{"formula": "CdSiN2", "sg": "R3m", "case": "+1% biaxial strain in the (0001) plane", "xc": "DFT-PBEsol", "strain energy per atom [meV atom⁻¹]": 1.888, "average in-plane stress (tensile positive) [GPa]": 2.580}
{"formula": "AuIPSb", "sg": "Pmc2_1", "case": "at 2 GPa", "xc": "PBE+D3(BJ)", "mean atomic volume [Å³ per atom]": 23.6}